Calculated properties

r2SCAN+rVV10 predicts that one Ag atom on free-standing monolayer h-BN with a single B vacancy, at 2% biaxial tension (where it lands, in a periodic sheet of 71 atoms) has a HOMO energy referenced to vacuum at the atom-bearing face of -5.70 eV and a lowest unoccupied level relative to vacuum on the atom side of -4.10 eV.
LC-ωPBE-D3(BJ)/SMD//B3LYP-D4 gives Si-N hydrolysis in Si(OH)3-NHSiH3 (SiN cluster model, aqueous, ethylenediamine-assisted) (associative attack at 1 molar etchant, with 3 more water molecules included explicitly) (remark: this method missed its lab check; the change with temperature is unreliable; ωB97M-V's Si-N barriers are far below those from measured etch rates) a base-10 logarithm of the per-bond Eyring rate in s⁻¹ at 80 °C and an etchant concentration of 1 mol L⁻¹ of 1.8.
LAK on r2SCAN geometries predicts that an O atom (bonded to 3 In and 1 Ga; 3.06 Å from the defect) at interstitial H (charge -1; as H on metal; nearest metals In at 1.8 Å, Ga at 2.1 Å, In at 2.3 Å, Ga at 3.3 Å and In at 3.4 Å) in amorphous In-Ga oxide (In:Ga = 1:1) (remark: such values missed their lab check; a learned potential made the glass; usually not the lowest form at this charge; the sign means little, as η is near 1) has a ¹⁷O quadrupole coupling constant (C_Q) of -1.59 MHz.
PBE0-D3(BJ) on r2SCAN+rVV10 geometries predicts that one CO molecule in hydrogenated amorphous SiCN with 39 atomic percent hydrogen (simulated as Si36N22C28H54) (energetically preferred site in one glass model, centered 2.22 Å from the nearest atom of the unperturbed network, closest approach O–H at 2.52 Å) (remark: not checked against measurements; the glass is a bond-switching model; for the intact gas, which may also react with the glass) has an E_sol (vs. free gas, < 0 if bound) of -0.21 eV.
RPBE on rescaled r2SCAN geometries gives molybdenum disilicide [I4/mmm] (remark: not checked against measurements) a bulk Sharvin conductance per unit area in the [010] direction at 300 K of 0.112 ×10¹⁵ S/m².
PBEsol on r2SCAN+rVV10 geometries gives a free-standing (110) slab of tetragonal (P42/nmc) HfO2 with 6 cation layers (indexed to lattice parameters 3.6, 3.6 and 5.2 Å, both faces N-substituted, each with 1 × (2 N for 3 O) per 26 Å² cell) (remark: not checked against measurements; it may have no barrier to the lower form; only metastable) an E_surf (mean of both faces, relative to the crystal and free NH3 and H2O at 0 K) of 4.56 J/m², a formation energy relative to bulk monoclinic P21/c and gas-phase NH3 and H2O at 0 K of 1368.5 meV per cation and an abs(E_vac(top face) − E_vac(bottom face)) of 0.00 eV.
r2SCAN+rVV10 predicts that tetragonal HfO2 in P42/nmc with Gd at 12.5% and Ti at 6.25% of the cation sites and O vacancies at 3.12% of the O sites for charge neutrality (zero pressure, one Hf26Gd4Ti2O62 SQS) (remark: the tetragonal cell is distorted, and is tetragonal only on average; nearer to cubic than to tetragonal) has an effective coordination number of O of 3.4 and a mean O bond length of 2.136 Å.
r2SCAN meta-GGA predicts that one H trapped in an O vacancy in amorphous InGaZnO4 (charge +1, with H bonded to Zn at 1.71 Å, Ga at 1.86 Å, Zn at 2.02 Å, and 2.44 Å from the nearest O) (remark: a learned potential made the glass; this method's wavenumbers just missed their lab check) has an ω_max of H (harmonic) of 1394 cm-1 and a net atomic charge of H from Bader analysis of -0.47 e.
r2SCAN+rVV10//rev-vdW-DF2 predicts that C3 Nb4 [Pm-3m] (remark: not checked against measurements; has imaginary modes) has a formation enthalpy of -0.52 eV per atom.
r2SCAN meta-GGA gives F at the Mo(110)/β-Si3N4(0001) coincidence interface (1 solute per 1.05 nm², 15:2 surface unit cell match, twist angle 19.5°, Si3N4 strain 3.6% and 1.5%) (remark: this method missed its lab check; an idealized interface, with no sites tried inside the Si3N4; a lower, rearranged form isn't counted; the fracture surfaces are metastable; includes a transfer of charge that parted faces wouldn't have) a Rice-Wang change in work of separation per solute atom, solute on the Si3N4 fracture surface (negative if embrittling) of -2.04 eV and a change in interfacial work of separation ΔW_sep per area, solute on the Si3N4 side after fracture of -0.31 J/m².
r2SCAN+rVV10 gives NiAl(110) slab, initially bare, with I surface coverage of 4.3 atoms per square nanometre (surface area of 0.92 nm² per cell) (remark: this method missed its lab check on level shifts) a surface work function of 4.09 eV and a ΔΦ relative to the unmodified surface of -0.78 eV.
CCSD(T)//ωB97X-D3(BJ) predicts that the gas-phase dissociative ionization e⁻ + AlH(OH)2 → AlH(OH) + OH⁺ + 2 e⁻ (remark: not checked against measurements) has a thermochemical threshold at 0 K of 18.51 eV.
HISS predicts that a Ga dangling bond (backed by three As) with added H near the interface of HfO2 on GaAs(110) (0.9 Å into the GaAs from interface 2, the lower (110) face of GaAs against HfO2) (remark: one site in one model; shallow levels aren't counted; a lower structure may be missing) has a stable charge state q for EF anywhere in the GaAs band gap of 0.00 e.
transition-state theory on rev-vdW-DF2//r2SCAN+rVV10 predicts that the reaction Ta(NMe2)5 → Ta(NMe2)4* + NMe2* (Ta(NMe2)5 = pentakis(dimethylamido)tantalum) on bare tungsten(110) (A = 1.13 nm², P = 10 Pa) (remark: this method missed its lab check on sticking probabilities) has a log kb (base 10, backward reaction, s⁻¹) at 250 °C of -3.9 and a log10 of the fraction of impinging molecules that react at 250 °C of 0.0.
GGA-PBEsol gives Cu on Al's site in L12 Al3Sc [Pm-3m] (remark: not checked against measurements) a ΔEf at a hydrostatic volume change ΔV/V0 = -1.5% of -35 meV, a ΔEf at a hydrostatic volume change ΔV/V0 = +1.5% of 34 meV, a change in defect formation energy at -2% biaxial strain in the (001) plane, most favorable orientation of -94 meV, a change in defect formation energy at +2% biaxial strain in the (001) plane, most favorable orientation of 41 meV, a strain-induced shift in formation energy for the lowest-energy defect orientation, uniaxial stress along [100], -1% strain of -28 meV and a strain-induced shift in formation energy for the lowest-energy defect orientation, uniaxial stress along [100], +1% strain of 8 meV.
r2SCAN+rVV10 predicts that Mo(C6H6)2 adsorbed on a full inhibitor layer of butanethiol (bound by BuSH → C4H9S* + ½ H2; 5.9 per nm²) on bare molybdenum(110) (A = 1.54 nm² per cell) (remark: not checked against measurements; a structure isn't fully relaxed) has an adsorption energy of the intact molecule, negative when bound of -0.38 eV.
RPBE + harmonic transition-state theory on rescaled rev-vdW-DF2 geometries and vibrations gives outward diffusion of C at the Ru(0001) surface (1.7 C atoms/nm², from its most stable site up to 2.15 Å deep to that on the surface) a lg(k/s⁻¹) at 200 °C of 9.2, a lg(k/s⁻¹) at 300 °C of 9.9 and a lg(k/s⁻¹) at 400 °C of 10.4.
HSE06-D3(BJ)//r2SCAN+rVV10 gives the reaction SiHCl3(g) → SiHCl2* + Cl* (dissociative adsorption; SiHCl2 goes to the Ge atom and Cl to the Si atom) at neighbouring atoms of two dimers in one row (bare Si and bare Ge) on Si(001)-(2×1):H surface, apart from the reacting sites (A = 2.36 nm² per surface cell) (remark: not checked against measurements) a pre-reaction adsorption energy, negative when bound of -0.59 eV and a reaction energy from separated reactants to product of -2.55 eV.
HSE06 hybrid DFT predicts that a sodium-for-aluminum substitution (NaAl) in α-aluminium fluoride (remark: this charge state isn't settled) has a dNN(Na–F) at q = +2 of 2.08 Å, a displacement of Na from the lattice site in charge state +2 of 0.44 Å, a dNN(Na–F) at q = +1 of 2.00 Å, a displacement of Na from the lattice site in charge state +1 of 0.53 Å, a dNN(Na–F) at q = 0 of 2.01 Å and a displacement of Na from the lattice site in charge state 0 of 0.34 Å.
DFT-LDA gives wurtzite Al0.75Sc0.25N doped with 8.33% Ga on the cation sites ((0001) film, -1% epitaxial strain, one Al32Sc12Ga4N48 SQS supercell, single-domain state) (remark: not checked against measurements) an elastic modulus C11 of 334 GPa, an elastic modulus C12 of 162 GPa, an elastic modulus C13 of 137 GPa, an elastic modulus C33 of 267 GPa and an elastic modulus C44 of 93 GPa.
PBEsol ΔSCF on HSE06 geometries predicts that a Si atom (bonded to 4 O at 1.60 to 1.63 Å; bonded to the added O; 2.2 Å into the amorphous SiO2 from the interface) at an N dangling bond (backed by two Si) with O in place of the N (charge 0; 1.9 Å into the amorphous SiO2 from the interface) in a stack of SiO2/Si(001) structure after nitridation (remark: atoms' shifts narrowly missed their lab check; one small model of the interface; the frozen core made Si's shifts 12% too large in test molecules; includes this model's interface dipole) has a Si 2p BE shift (zero at the mean line inside defect-free Si) of 3.58 eV, a Si 2p core-level shift in the initial-state approximation, relative to the average for atoms inside the silicon in the absence of the defect of 1.55 eV and a Si 2p XPS shift, screening part (ref. average peak position inside defect-free silicon) of 2.03 eV.
r2SCAN meta-GGA predicts that glide on (111) with slip vector 1/2[1-10] in boron arsenide [F-43m] (shuffle set) has a Burgers vector magnitude of the slip of 3.383 Å.
HSE06 on r2SCAN geometries gives C replacing Al at the I2 fault, (0001) plane, in aluminum nitride [P6_3mc] (defect charge of +1) (remark: not checked against measurements) a dopant segregation energy at the site closest to the fault plane, taken from the side of the polar fault with the lower dopant energy, negative values meaning segregation is favored of 0.416 eV and a minimum segregation energy over sites near the planar fault, for the side of the polar fault on which the defect has the lower energy, negative if bound to the fault of 0.011 eV.
GGA-PBEsol predicts that CrB-type niobium monoboride (remark: not checked against measurements) has an a-axis Drude plasma energy squared of 17.7 eV², a square of the intraband plasma energy along the b axis of 26.5 eV² and a squared Drude plasma frequency (ħω_p)² along c of 27.5 eV².
r2SCAN meta-GGA gives a Ga atom (bonded to 4 O at 1.87 to 1.91 Å) in amorphous Ga2O3 (defect-free, quenched sample 4) (remark: such values missed their lab check; a learned potential made the glass) a ⁷¹Ga C_Q of -17.7 MHz and a quadrupole asymmetry parameter η of 0.52.
ωB97M-V/SMD//B3LYP-D4 with no outer waters gives the aqueous conversion of [Bi(H2PO4)(H2O)7]²⁺ (square antiprismatic, singlet, ligand bound by 1 phosphoryl O, protonated at phosphoryl O ×2) to [Bi(H2PO4)(H2O)6]²⁺ (capped trigonal prismatic, singlet, ligand bound by 1 phosphoryl O, protonated at phosphoryl O ×2) (balanced by liquid water; ligand, in any protonation state: phosphate) (remark: not checked against measurements) a standard ΔG at 25 °C of -0.2 kJ/mol.
r2SCAN+rVV10 predicts that tetragonal (P42/nmc) Hf0.5Zr0.5O2 with Al on 6.25% of the cation sites and compensating vacancies on 1.56% of the O sites (clamped to the polar phase's (111) plane at -1% biaxial strain, in its own lowest orientation, one quasi-random Hf15Zr15Al2O63 cell) (remark: the tetragonal cell is distorted, and is tetragonal only on average) has an effective coordination number of Al of 4.2, a mean Al bond length of 1.833 Å, an effective coordination number of Hf of 6.3, a mean Hf bond length of 2.120 Å, an effective coordination number of Zr of 6.6 and a mean Zr bond length of 2.147 Å.
r2SCAN on HSE06 geometries gives interstitial Si in 4H-SiC [P63mc] (4H polytype, charge -1, spin 1/2, about C1 symmetry, nucleus: Si with 4 C at 1.88 to 1.92 Å, 2.91 Å from the atom with the most spin) (remark: this charge is never the stable one; the isotropic part lacks core polarization) an isotropic hyperfine constant a(²⁹Si) of -2.47 MHz and a ²⁹Si anisotropic hyperfine parameter b (with A∥ = a + 2b) of -1.05 MHz.
transition-state theory with Eckart tunneling on ωB97M-V//ωB97X-D3(BJ) gives the gas-phase reaction Mo(cyclo[CH2CHCHCHCHCHCH])(CO)2 + C6H5OH → MoH(cyclo[CH2CHCHCHCHCHCH])(OC6H5)(CO)2 (second reactant: a molecular model of a phenolic hydroxyl; surface modeled: an oxidised carbon mask, or a resist) (remark: not checked against measurements) a log10 of the ratio of reaction rate to collision rate at 100 °C in the high-pressure limit of -7.1, a log10 of the ratio of reaction rate to collision rate at 200 °C in the high-pressure limit of -7.1, a log10 of the ratio of reaction rate to collision rate at 300 °C in the high-pressure limit of -7.0 and a log10 of the ratio of reaction rate to collision rate at 400 °C in the high-pressure limit of -6.9.
HSE06+rVV10 on r2SCAN+rVV10 geometries predicts that Cr adatom on free-standing graphene with a divacancy having 4 edge C atoms substituted by N (remark: the same calculation in r2SCAN+rVV10 missed its lab check) has a binding energy at the global-minimum site with respect to the free atom, positive if bound of 6.92 eV and a most favourable site energy, adatom on the perfect sheet taken as zero of -6.67 eV.
r2SCAN-D4//PBE0-D3(BJ) gives the gas-phase reaction GeMe3(OMe) → GeHMe3 + HCHO (remark: not checked against measurements) an enthalpy of activation at 298 K (one step) of 251.5 kJ/mol.
HSE06 hybrid DFT predicts that a copper-for-titanium substitution (CuTi) in rutile titania (charge -1, spin 1, about D2h symmetry, nucleus: O with 2 Ti at 1.91 to 1.92 Å and 1 Cu at 1.99 Å, 1.99 Å from the atom with the most spin, mean of 2 alike) has a smallest-magnitude principal value of the ¹⁷O hyperfine tensor of -23.5 MHz, a ¹⁷O HFC principal value Aii (second largest in magnitude) of -24.0 MHz, a largest-magnitude principal value of the ¹⁷O hyperfine tensor of -50.8 MHz and a core contribution to the ¹⁷O Fermi contact term of 7.17 MHz.